compound; case; theory; remark; ⁶⁷Zn NMR quadrupolar coupling parameter C_Q [MHz]
InGaZnO4 with an amorphous structure; "Zn atom (bonded to 4 O; 2.94 Å from the defect) at interstitial H (charge -1; as a hydroxyl; nearest metals Zn at 2.3 Å, Ga at 2.3 Å, Ga at 2.5 Å, Ga at 2.6 Å and Zn at 2.9 Å)"; HSE06 on r2SCAN geometries; "such values missed their lab check; a learned potential made the glass; it may ionize in a larger cell; metals trap two of the electrons, and in HSE06 such forms are almost never as stable as charge +1"; 14.7